At the EAM (force field) level, CuAl8 (I4/mmm) (-1% biaxial strain in the (001) plane) shows an average volume per atom of 14.8 Å3/atom.
According to DFT-PBEsol, Fe7Ga (#139) has a unit-cell edge length a of 3.989 Å, a length of lattice vector c of 11.31 Å, a D_calc of 8.504 g/cm³ and an average nearest-neighbor distance of 2.426 Å.
As measured, MgTiO3 (R-3) has a formation enthalpy of -1573.6 kJ/mol, or -3.2619 eV/atom. According to vdW-DF-C09, MgTiO3 (#87) (remark: doubtful: it includes the strain energy of another functional's geometry) has a formation enthalpy of -3.10 eV per atom.
According to DFT (r2SCAN), IrPt4Ni3 (#139) has a formation enthalpy of -0.06 eV per atom.
According to DFT-PBEsol, Pt6Cu8SnPb (#2) (-1% equibiaxial strain in (001)) has an average volume per atom of 14.0 Å3/atom.
At the PET-OMAD-S (machine-learned potential) level, Mg2HgZnTe4 (#8) shows an average volume per atom of 32.3 Å3/atom.
At the WC level, ZrTa6Nb2 (#164) shows a DOS within ~0.2 eV of E_F of 1.411 states/eV per atom.
At the WC level, CoNi2Li (#123) shows a DOS within ~0.2 eV of E_F of 0.793 states/eV per atom, an average Fermi velocity of 3.192 10⁵ m/s, a spin polarization near E_F of -56.09 %, a largest local spin magnetic moment μ_spin of 1.617 μ_B, a magnetocrystalline anisotropy energy E_MCA (positive favors an easy axis) of -0.023 meV per atom and a MAE density (easy axis if positive) of -0.336 MJ/m³.
According to hybrid DFT (HSE06), chalcopyrite MgGeAs2 (P = 1 GPa) has a relative volume variation of -1.584 %.
According to hybrid DFT (HSE06), ZnSiO3 (#38) has a theoretical lowest direct bandgap of 4.843 eV.
At the rev-vdW-DF2 level, HfTiSe2Te2 (#12) (using the HfSnSe2Te2 cell parameters) shows an average nearest-neighbor distance of 2.736 Å and an average distance from the Ti site to its 6 nearest neighbors of 2.772 Å.
At the DFT (r2SCAN) level, UCo2Ge2 (I4/mmm) (+2.4% biaxial strain in the (001) plane) (remark: doubtful) shows an E(ε) − E(0) of 8.585 meV per atom and an average in-plane stress (tensile positive) of 3.567 GPa.
According to rVV10, BaSrTl4O4 (#10) (remark: doubtful) has a hole conductivity effective mass (directional harmonic mean) of 0.794 m_0.
According to r2SCAN+rVV10, Ni2Cu7Sn3 (Imm2) has a formation enthalpy of -0.01 eV per atom.
At the MS2 level, D019 Mn3Sn (P = 2 GPa) shows a net magnetic moment μ of 2.66 μB/atom.
According to DFT-PBEsol, Ga2CS (#122) (using the Al2CS cell parameters) has a theoretical bandgap of 1.55 eV.
According to MACE-MPA-0 (machine-learned potential), LaReIn5 (P4/mmm) has a formation enthalpy of -0.10 eV per atom.
According to DFT (r2SCAN), Ti2CrIr2NiGa2 (#115) (remark: doubtful) has a formation enthalpy of -0.66 eV per atom.
According to PET-OMat-S (machine-learned potential), Cr3Au5 (#65) (+1.5% equibiaxial strain in (001)) (remark: not the ground state) has an average volume per atom of 17.4 Å3/atom.
According to DFT (LDA), MnSeO4 (Cmcm) has a net magnetic moment μ of 0.83 μB/atom.
According to DFT-PBEsol, Zr2Ti2Si3GeTe4 (#6) has a D_calc of 6.581 g/cm³, an average nearest-neighbor distance of 2.701 Å, a unit-cell edge length a of 7.310 Å, a cell parameter along the b axis of 7.308 Å, a length of lattice vector c of 9.647 Å and a ∠(a, c) of the conventional cell of 112.2 °.
At the DFT (r2SCAN) level, BeNa2GeS4 (#82) (using the BeAg2GeS4 cell parameters) shows an optical absorption threshold at 10 per micron of 3.946 eV, a R at 589 nm of 15.29 %, a RI at 589 nm of 2.284, an optical constant k at λ = 589 nm of 0.000, a RI at 193 nm of 2.432 and an optical constant k at λ = 193 nm of 1.407.
According to DFT-PBEsol, Ba8Te3SeH8 (#12) has an average distance from the Ba site to its 4 nearest neighbors of 2.620 Å.
According to LAK, Ba6SnSiO2 (#123) (remark: doubtful: it includes the strain energy of another functional's geometry) has a formation enthalpy of -1.43 eV per atom.